one V atom on free-standing graphene with a six-atom hole (one ring) whose 6 rim atoms are replaced by N by HSE06+rVV10 on r2SCAN+rVV10 geometries (remark: the same calculation in r2SCAN+rVV10 missed its lab check) -> E_ads at the most favorable site, referenced to the isolated atom, positive for binding 5.61 eV, energy of the lowest-energy site referenced to the adatom on the pristine sheet -4.85 eV
the reaction H2O* → OH* + H* on Si-terminated C49-TiSi2(021) (axes a < c < b) by rev-vdW-DF2 (remark: not checked against measurements) -> Δ_rE for separately adsorbed species -1.35 eV
hydrogen adatom on unpassivated Ge(100) with dimers buckled in a p(2×2) pattern, 0.78/nm² coverage by ωB97M-V//r2SCAN+rVV10 (remark: the same calculation in r2SCAN+rVV10 missed its lab check) -> E_ad (negative values indicate attraction to the surface) -2.80 eV, binding energy relative to ½ H2 (negative = more stable than ½ H2) -0.44 eV
GeSi3 (space group No. 115), Rh_Si center, ordered alloy, 1c site with 4 Si nearest neighbors at an average distance of 2.36 Å by HSE06 (remark: unreliable, as a larger cell changes the relaxation energy greatly; this method missed its lab check on levels) -> reorganization energy for electron capture by the q = +1 defect 0.21 eV, average phonon energy ⟨ħω⟩ for electron trapping at a defect of charge +1 27 meV
the gas-phase ion-pair formation e⁻ + TaBr5 → TaBr4⁺ + Br⁻ + e⁻ by B2GP-PLYP-D3(BJ)//ωB97X-D3(BJ) (remark: not checked against measurements) -> 0 K thermochemical limit for the reaction 6.51 eV
Σ3 (110) twist grain boundary in CsCl-type RuAl by PBEsol (remark: not checked against measurements) -> work of separation 4.42 J m-2
regular Ga-O bond near the a-Al2O3/a-InGa3Zn2O8 interface, 0.9 Å into the amorphous InGa3Zn2O8 from interface 2, total charge 0, reaction: Ga-O + H2O → Ga-OH + H-O by RPBE + transition-state theory with a kT/h prefactor (remark: one path at one site in one model; not checked against measurements) -> decadic logarithm of the ZPVE-corrected rate constant of the reverse reaction in s⁻¹ at 125 °C 4.5, decadic logarithm of the ZPVE-corrected rate constant of the reverse reaction in s⁻¹ at 400 °C 8.2
cubic diamond (carbon), Cu_C center, charge 0, spin 3/2, about Td symmetry, nucleus: C with 4 C at 1.50 to 1.55 Å, 2.56 Å from the atom with the most spin, mean of 12 alike by DD-PBE0 on HSE06 geometries -> ¹³C isotropic hyperfine parameter a_iso -3.19 MHz, anisotropic ¹³C HFC A_aniso (A∥ = A_iso + 2A_aniso) 0.90 MHz, net unpaired spin inside the atomic Voronoi polyhedron 0.011 electrons
copper (Cu) (space group No. 225), hop of a single Co impurity into an adjacent Cu vacancy, jump vector (0, 0.5, 0.5) in fractional coordinates, jump length 2.53 Å by RPBE + a wind-force scattering model (remark: the same calculation in r2SCAN missed its lab check; the saddle point is unconfirmed; rough, as its electronic state may switch along the path; the functionals differ widely) -> K (= Z*_w·ρ, j ∥ jump direction, negative along the electron flow) -256 μΩ·cm
alpha-quartz SiO2 (space group P3221), Ga on Si's site next to interstitial H, net spin 1 μB at charge -1 and 0 μB at charge -2, in a metastable form at charge -1 by DD-r2SCAN (remark: one charge is never the lowest (negative U); the pair isn't bound at some charges; one vibration describes it poorly; the carrier moves to other atoms on the way, and a lower barrier may exist; such barriers missed their lab check, and real ones can be far lower) -> nonradiative hole capture barrier in the Marcus approximation, charge state -2 before capture 2.30 eV
gaseous N2H2, name: diazene by ωB97M-V//ωB97X-D3(BJ) -> E(cation//cation) − E(cation//neutral) -0.66 eV
gas-phase ligand exchange between RuF5 and AlH3 to form RuHF4 and AlH2F by CCSD(T)//ωB97X-D3(BJ) (remark: not checked against measurements; part of the path wasn't followed, so the barrier may be higher; its basis overbinds saddles with such heavy atoms, so the barrier is probably too low) -> transition-state enthalpy at 298 K (relative to the separated reactants, quartet path) -35.5 kJ/mol
(100)-(2×1) Si0.5Ge0.5 with a single H on each dimer atom, having adsorbed 3.3 HF per nm², removal of one surface atom as GeF4(g), cell area 1.23 nm² by HSE06//r2SCAN+rVV10 (remark: not checked against measurements; a rebuilt layer, which a real surface needn't reach; an upper bound; one random arrangement of the alloy) -> ΔE_removal at the most favorable site found, with any ligands drawn from the surface 5.85 eV
clean (110) surface of tungsten, reaction Zr(NMe2)4 → C8H23N4Zr* + H* (by C-H scission; Zr(NMe2)4 = tetrakis(dimethylamido)zirconium) at a full inhibitor layer of acetylacetone (enol) (bound by Hacac → C5H7O2* + ½ H2; 2.7 per nm²), supercell area of 1.48 nm² by r2SCAN+rVV10 (remark: not checked against measurements; a product has no bond to the surface, and might desorb) -> ΔE_r for forming the adsorbed products from the non-interacting reactants 0.32 eV
β-silicon carbide, Fe_i center, neutral defect with 2 unpaired electrons, concentration 1 × 10²⁰ cm⁻³, T = 300 K, RTA by PBEsol (partly with r2SCAN force constants) + T-matrix and Boltzmann transport (remark: the same calculation in r2SCAN missed its lab check; leaves out scattering by the defect's spin or reorientation; may not be converged in the phonon mesh; from a small supercell, whose images affect the defect strongly; the force constants are rough) -> cut-off frequency below which phonon modes account for 50% of the lattice heat conduction 2.0 THz, mean free path below which phonons carry 50% of the heat 1900 nm
aqueous Si–N bond cleavage in SiH(OH)2-NHSiH3 (Si3N4 cluster model) by H2O with the assistance of H3PO4, associative attack at 1 molar etchant, with 3 more water molecules included explicitly by LC-ωPBE-D3(BJ)/SMD//B3LYP-D4 (remark: this method missed its lab check; the change with temperature is unreliable; ωB97M-V's Si-N barriers are far below those from measured etch rates) -> lg(k/s⁻¹) per bond from Eyring theory at 80 °C and c(etchant) = 1 mol/L 4.4, lg(k/s⁻¹) per bond from Eyring theory at 160 °C and c(etchant) = 1 mol/L 4.0
cyclo[C(CH2CH3)CH2CH2CHCHCH]* → cyclo[C(CH2CH3)CH2CHCHCHCH]* + H* on Mo(321) by r2SCAN+rVV10//rev-vdW-DF2 (remark: the same calculation in rev-vdW-DF2 missed its lab check) -> forward activation barrier from the adsorbed reactant 0.47 eV, transition-state energy relative to the gas-phase reactant -2.93 eV
gaseous TiCl2(NH2)2, name: diamidodichlorotitanium by ωB97X-D3(BJ) -> Ti Hirshfeld charge 0.51 e, charge on each chlorine atom by Hirshfeld partitioning -0.19 e, Hirshfeld charge on each NH2 ligand -0.07 e
reaction C2H4* → 2 CH2* on Si-terminated ZrSi2(021) (axes c < a < b) by r2SCAN+rVV10//rev-vdW-DF2 (remark: not checked against measurements) -> Δ_rE for separately adsorbed species -0.14 eV
reaction [In(OH)3–OSi(OH)3]⁻(aq) + HCl(aq) (In–O cleavage, In silicate cluster model), 3 additional explicit water molecules, 1 M preassociated etchant, incoming ligand binds to the metal first by ωB97M-V/SMD//B3LYP-D4 (remark: this method missed its lab check; includes the metal's uptake of water; the metal may hold too few waters; forms with a further bridge, which can be much lower, were left out) -> Gibbs free energy of the reactant complex relative to the separated reactants at 25 °C -55.5 kJ mol⁻¹, relative Gibbs energy of TS1 (In-Cl formation, 25 °C, separated reactants taken as zero) -47.5 kJ mol⁻¹, G(first intermediate) − G(separated reactants) at 25 °C (intermediate with the bond intact and a new non-water group on the metal) -73.7 kJ mol⁻¹, ΔG‡ of TS2 (2 H transfers) measured from the separated reactants at 25 °C -37.7 kJ mol⁻¹, ΔG of the second intermediate vs. separated reactants (bond intact, new ligand other than H2O on the metal, 25 °C) -59.0 kJ mol⁻¹, free energy of the third transition state (In-O bond breaking) with respect to the isolated reactants at 25 °C -51.7 kJ mol⁻¹
gaseous SbBr2⁻, triplet, anion of: antimony dibromide by ωB97X-D3(BJ) (remark: a ground state's spin is unsure) -> Sb–Br distance (center to ligand) 2.753 Å, bond angle ∠(Br–Sb–Br) 180 deg
surface reaction SiCl2CH2CHCH2* → SiClCH2CHCH2* + Cl* on the Si-terminated PtSi(011) surface (axes b < a < c) by rev-vdW-DF2 (remark: this method missed its lab check) -> forward activation barrier from the adsorbed reactant 0.11 eV
reaction Al(CH3CH(CH2)CH3)3Cl* + Ti(N(CH3)2)2Cl* → Ti(CH3CH(CH2)CH3)(N(CH3)2)2Cl* + Al(CH3CH(CH2)CH3)2Cl* on Al-terminated Al3Ti(110) by r2SCAN+rVV10//rev-vdW-DF2 (remark: this method puts whole depositions too far uphill) -> Δ_rE for separately adsorbed species -0.10 eV
amorphous In-Zn oxide (In:Zn = 1:3), O vacancy holding two H (charge +1; as two H on metals; the missing O was bonded to 1 In and 3 Zn; nearest metals In at 1.9 Å, Zn at 2.1 Å, Zn at 2.2 Å, Zn at 2.4 Å and In at 3.3 Å) by HSE06 on r2SCAN geometries (remark: not checked against measurements; a learned potential made the glass; the structure isn't a minimum in HSE06; this form is never the stable one in HSE06) -> standard deviation σ of the entire In, Ga and H hyperfine pattern in ESR 14.1 mT, rms width of the whole ESR spectrum from In, Ga and H hyperfine coupling with the dominant nucleus omitted 2.8 mT, spin PR (fraction of the ~150-atom supercell) 0.036
gas-phase reaction Fe(dmp)2 → Fe(dmp) + dmp, dmp: 3-dimethylaminopropyl by ωB97M-V//PBE0-D3(BJ) (remark: not checked against measurements; a ground state's spin is unsure; spin-contaminated) -> ΔH_diss(298 K) of the bond 327.8 kJ mol⁻¹, reaction Gibbs energy, Δ_rG, at T = 298 K and p = 1 bar 262 kJ mol⁻¹, reaction Gibbs energy, Δ_rG, at T = 500 K and p = 1 bar 215 kJ mol⁻¹, reaction Gibbs energy, Δ_rG, at T = 700 K and p = 1 bar 168 kJ mol⁻¹
gallium(III) nitride (GaN) (space group No. 186), shear displacement of 1/3[-12-10] across the (10-10) slip plane, slip plane between atomic planes 1.84 Å apart, p = 2×10²⁰ cm⁻³ by PBEsol on r2SCAN geometries (remark: not checked against measurements) -> unstable stacking fault energy γ_usf with relaxation only normal to the slip plane 2360 mJ/m²
YNi4Si (space group No. 65), after r2SCAN structural relaxation, unit cell with c < a < b by LAK -> average carrier speed at the Fermi level 4.38 ×10⁵ m/s
the gas-phase dissociative ionization e⁻ + Ru(EtCp)(CO) → Ru(CO) + EtCp⁺ + 2 e⁻ by r2SCAN-D4//ωB97X-D3(BJ) (remark: not checked against measurements; a ground state's spin is unsure) -> 0 K thermochemical limit for the reaction 11.27 eV
B2 ScRu (space group No. 221), r2SCAN lattice parameters and atomic positions by r2SCAN + Boltzmann transport with a constant relaxation time (remark: this method missed its lab check on Hall coefficients for a constant mean free path) -> ordinary Hall coefficient R_0 in the weak-field limit at 295 K (negative for electron-like carriers) 0.452 ×10⁻¹⁰ m³/C
single Hf-for-Mo substitution 1.7 Å deep in the Si-terminated (10-11) slab of hexagonal MoSi2 by rev-vdW-DF2 (remark: this method missed its lab check on pure metals) -> substitution energy of Hf for Mo relative to bulk Hf and bulk Mo -0.41 eV, impurity segregation energy, E(this site) − E(same site type 4.6 Å deep) -0.57 eV
F occupying the oxygen site in amorphous 1:3:2 In-Ga-Zn oxide, first shell of the O site before the defect is introduced: Ga at 1.89 Å, Zn at 1.99, 1.99 and 2.00 Å by HSE06 (relaxed in HSE06) (remark: a learned potential made the glass; not checked against measurements; one site in one model) -> energy change on filling the oxygen vacancy from ½F2 (charge 0 before and +1 after, Fermi level at the conduction band edge, negative if favourable) -4.37 eV, energy change on filling the oxygen vacancy from ½F2 (charge +2 before and +1 after, Fermi level at the conduction band edge, negative if favourable) -4.02 eV
bismuth adatom on a free-standing trigonal-prismatic (2H) MoS2 monolayer by rev-vdW-DF2 (remark: not checked against measurements) -> E^f[X^0] with μ_Bi fixed at bulk elemental Bi 2.37 eV